{"formula": "beta-SnS", "sg": "Cmcm", "case": "-0.8% uniaxial strain along [001]", "xc": "PBE0@PBE", "remark": "doubtful", "theoretical band gap [eV]": 1.10, "experiment": "unstrained SnS (orthorhombic, Pnma): band gap = 1.1 eV (approximate)"}
{"formula": "CdSnSe2", "case": "nanosheet, uniaxial Δa/a0 = +0.75%, with a the shortest lattice vector", "xc": "PBE", "theoretical band gap [eV]": 1.32}
{"formula": "Na2Li2OSe", "sg": "R3m", "xc": "PBE", "theoretical band gap [eV]": 1.70}
{"formula": "lithium tantalate (LiTaO3)", "sg": "No. 63", "case": "-3% biaxial strain parallel to (100)", "xc": "HSE06", "theoretical band gap [eV]": 5.37, "experiment": "unstrained LiTaO3 (R3c): band gap = 4.7 eV"}
{"formula": "TiO2", "sg": "P6222", "xc": "rSCAN", "theoretical band gap [eV]": 3.99, "experiment": "TiO2 (phase not stated): band gap = 3.0 eV (298 K)"}
{"formula": "Al5BN6", "sg": "No. 146", "case": "+1% biaxial strain parallel to (0001)", "xc": "PBEsol", "theoretical band gap [eV]": 4.14}
{"formula": "yttrium niobate (YNbO4)", "sg": "No. 13", "xc": "HSE06@PBE", "theoretical band gap [eV]": 5.37, "experiment": "YNbO4 (C2/c): band gap = 4.1 eV"}
{"formula": "PbPtF6", "sg": "R-3m", "xc": "PBE", "theoretical band gap [eV]": 1.82}
{"formula": "fluorite-type strontium chloride", "xc": "PBEsol", "theoretical band gap [eV]": 5.25, "experiment": "band gap = 7.5 eV"}
{"formula": "PbSnTe2", "sg": "P4/mmm", "case": "+0.8% uniaxial strain along [001]", "xc": "WC", "theoretical band gap [eV]": 0.00}
{"formula": "zincblende magnesium telluride", "xc": "HSE06@PBE", "theoretical band gap [eV]": 3.24, "experiment": "band gap = 3.4 eV (zincblende, direct, low temperature)"}
{"formula": "body-centered cubic tungsten", "case": "+2% biaxial strain in (001), no Poisson relaxation", "xc": "PBE", "theoretical band gap [eV]": 0.00, "experiment": "unstrained W (Im-3m): band gap = 0 eV (a metal, no gap)"}
{"formula": "lanthanum oxyselenide (La2O2Se)", "sg": "No. 164", "case": "-1% biaxial strain parallel to (0001)", "xc": "HSE06@PBE", "theoretical band gap [eV]": 3.64}
{"formula": "Zn2LaSbO6", "sg": "R-3", "xc": "PBE", "theoretical band gap [eV]": 2.83}
{"formula": "germanium monoxide (GeO)", "sg": "No. 36", "case": "pressurized to 4 GPa", "xc": "GW (G0W0@PBE)", "theoretical band gap [eV]": 1.99}
{"formula": "GeSi2O6", "sg": "No. 5", "case": "in the SnSi2O6 lattice", "xc": "r2SCAN+D3(BJ)", "theoretical band gap [eV]": 5.31}
{"formula": "phenacite-type germanium nitride", "xc": "PBEsol", "theoretical band gap [eV]": 2.12}
{"formula": "TaY3O7", "sg": "No. 63", "case": "pressurized to 8 GPa", "xc": "HSE06@PBE", "theoretical band gap [eV]": 5.41}
{"formula": "Zn4STe3", "sg": "Pmm2", "xc": "LDA", "theoretical band gap [eV]": 0.80}
{"formula": "Sn3TiS8", "sg": "No. 166", "xc": "PW91", "theoretical band gap [eV]": 0.41}
{"formula": "GaIn3Sc3N7", "sg": "No. 160", "case": "+0.75% biaxial strain parallel to (0001)", "xc": "PBEsol", "theoretical band gap [eV]": 0.59}
{"formula": "Zn2CdMgO4", "sg": "No. 156", "case": "+2.25% biaxial strain parallel to (11-20)", "xc": "r2SCAN+rVV10", "theoretical band gap [eV]": 0.76}
{"formula": "ScMgS2I", "sg": "No. 119", "case": "+1.5% biaxial strain parallel to (001)", "xc": "BLYP", "theoretical band gap [eV]": 1.91}
{"formula": "HgCdSeTe", "sg": "No. 25", "xc": "RPBE+D3", "theoretical band gap [eV]": 0.00}